First-principles data

DFT (r2SCAN) gives the NbOI2-type phase of monolayer NbOI2 (at +4% strain along the metal-oxygen chain axis with the other axis held, relaxed from a polar start) (remark: the same calculation in r2SCAN+rVV10 missed its lab check) a ferroelectric displacement of the metal cations along the M–O chain axis of 0.261 Å.